DFT results

We ran DFT-PBEsol on La₃P₄Sc in Pm-3m, no. 221 (remark: doubtful: the cell and its end members may not have kept one structure) and found that its energy of mixing from LaP and ScP in the Fm-3m structure is 124.0 meV/atom.